{"compound": "bixbyite In2O3(111) ALD starting surface with 3.4 bridging hydroxyls (OH) per nm²", "system": "reaction O-H* + MoO2Cl2 → O-MoO2Cl* + HCl (first ligand exchange), 1.78 nm² surface cell", "method": "rev-vdW-DF2//r2SCAN+rVV10", "remark": "not checked against measurements", "reaction energy with both reactants and products at infinite separation [eV]": -0.84, "reaction energy for the lowest-energy site found, between separated reactants and separated products [eV]": -0.96, "reaction energy excluding product desorption (separated reactants to adsorbed products) [eV]": -1.11, "energy required to desorb the gaseous product [eV]": 0.27}
{"compound": "amorphous SiO2 with 4.1 OH per nm²", "system": "reaction Ru(acac)2(CO)2 → Ru(acac)2(CO)* + CO (Ru(acac)2(CO)2 = bis(acetylacetonato)dicarbonylruthenium) at a full inhibitor layer of acetic acid (bound by AcOH + OH* → C2H3O2* + H2O; 3.4 per nm²), 1.45 nm² cell", "method": "rev-vdW-DF2//r2SCAN+rVV10", "remark": "not checked against measurements; one patch of a glass that a learned potential made; the slab has a lower form", "ΔE, separated reactants → adsorbed products [eV]": 1.35}
{"compound": "reaction Rh(hfac)(CO)2* + O* → Rh(CO)2* + CF3C(O)2CHC(CF3)O* on Rh(111)", "system": "hfac: hexafluoroacetylacetonate", "method": "RPBE//rev-vdW-DF2", "remark": "this method puts whole depositions too far uphill", "reaction energy E_rxn, non-interacting separate adsorbates [eV]": 0.76}
{"compound": "O-bound Ru(CO)3(TMM·H) complex from the reaction of Ru(TMM)(CO)3 (TMM = trimethylenemethane) with surface O-H on amorphous TiO2 having 4.1 OH per nm²", "system": "reaction Ru(CO)3(tmm·H)* + H2 → Ru(CO)2(tmm·H)(H2)* + CO, 1.46 nm² supercell", "method": "ωB97M-V//r2SCAN+rVV10", "remark": "not checked against measurements; one patch of a glass that a learned potential made", "ΔE, separated reactants → adsorbed products [eV]": 0.59, "reaction energy to the fully separated products, referenced to the separated reactants [eV]": 0.78, "energy of desorption of the volatile product [eV]": 0.20}
{"compound": "reaction dmbd* → CH3C(CH2)C(CH2)CH2* + H* on Ru(10-15)", "system": "dmbd: 2,3-dimethylbutadiene", "method": "RPBE//rev-vdW-DF2", "remark": "not checked against measurements", "reaction energy E_rxn, non-interacting separate adsorbates [eV]": 0.02}
{"compound": "otherwise H-passivated Ge(110) surface", "system": "reaction Cl* + H* → HCl(g) (recombinative desorption) at two bonded surface atoms (Ge-Cl and Ge-H), 1.36 nm² surface cell", "method": "RPBE//r2SCAN+rVV10", "remark": "not checked against measurements", "reaction energy to the separated products [eV]": 1.34, "ΔE_rxn (adsorbed products, before desorption) [eV]": 1.45, "energy required to desorb the gaseous product [eV]": -0.11}
{"compound": "a-HfO2 with a surface OH coverage of 6.7 per nm²", "system": "reaction O-H* + HfCp(NMe2)3 → O-Hf(C5H5)(NMe2)2* + HNMe2 (HfCp(NMe2)3 = (cyclopentadienyl)tris(dimethylamido)hafnium) at a full inhibitor layer of iodoethane (bound by EtI → C2H5* + I*; 1.7 per nm²), 1.19 nm² supercell", "method": "ωB97M-V//r2SCAN+rVV10", "remark": "not checked against measurements; one patch of a glass that a learned potential made", "reaction energy to the fully separated products, referenced to the separated reactants [eV]": -1.17}
{"compound": "the reaction CH3C* → CH3* + C* on Mo(111)", "method": "r2SCAN+rVV10//rev-vdW-DF2", "remark": "not checked against measurements", "reaction energy E_rxn, non-interacting separate adsorbates [eV]": -0.03}
{"compound": "reaction IrCp(CO)* → Ir(Cp)* + CO* on Ir(211)", "method": "RPBE//rev-vdW-DF2", "remark": "this method puts whole depositions too far uphill", "reaction energy E_rxn, non-interacting separate adsorbates [eV]": -0.67}
{"compound": "the reaction CH3N(CH3)CHC(CH2)O* → CH3N(CH2)CHC(CH2)O* + H* on Cu(111)", "method": "optB88-vdW//rev-vdW-DF2", "remark": "not checked against measurements", "reaction energy E_rxn, non-interacting separate adsorbates [eV]": 0.51}
{"compound": "bare Si(100)-p(2×2) buckled-dimer surface", "system": "etch step (*Si)2(*SiBr)SiBr → the surface without it + SiBr2(g) (SiBr2 leaving, with its neighbour's Br; once the site has reacted with 1 Br2), 1.18 nm² surface cell", "method": "RPBE//r2SCAN+rVV10", "remark": "r2SCAN+rVV10 missed its lab check on desorption; for the first to leave a perfect terrace", "reaction energy to the separated products [eV]": 4.22, "E_des(product) [eV]": 1.87}
{"compound": "formation of AlH3* and N(CH3)3* from AlH3(N(CH3)3)* on the (111)-oriented Ni surface", "method": "r2SCAN+rVV10//rev-vdW-DF2", "remark": "this method puts whole depositions too far uphill", "reaction energy E_rxn, non-interacting separate adsorbates [eV]": 0.76}
{"compound": "TiN(111) covered by a complete O layer continuing the N sublattice, with H on one third of the O atoms", "system": "reaction O-H* + MoO2Cl2 → O-MoOCl2(OH)*, 0.93 nm² supercell", "method": "optB88-vdW//r2SCAN+rVV10", "remark": "not checked against measurements", "ΔE, separated reactants → adsorbed products [eV]": -1.22}
{"compound": "a-Al2O3 with a surface OH coverage of 7.2 per nm²", "system": "reaction [C2H5O]* + HfCl4 → Cl* + [C2H5O]HfCl3 at a full inhibitor layer of ethanol (bound by EtOH + OH* → C2H5O* + H2O; 5.4 per nm²), less one molecule per cell,, 1.11 nm² supercell", "method": "r2SCAN+rVV10", "remark": "not checked against measurements; one patch of a glass that a learned potential made; the slab has a lower form", "reaction energy to the fully separated products, referenced to the separated reactants [eV]": 0.19}
{"compound": "elementary step CH3C(CH2)CH2* + * → CH3C(CH)CH2* + H* on W(110)", "method": "RPBE//rev-vdW-DF2", "remark": "not checked against measurements", "reaction energy E_rxn, non-interacting separate adsorbates [eV]": -0.49}
{"compound": "AlH2* → AlH* + H* on Al/Rh-terminated RhAl(110)", "method": "RPBE//rev-vdW-DF2", "remark": "this method puts whole depositions too far uphill", "reaction energy E_rxn, non-interacting separate adsorbates [eV]": -0.04}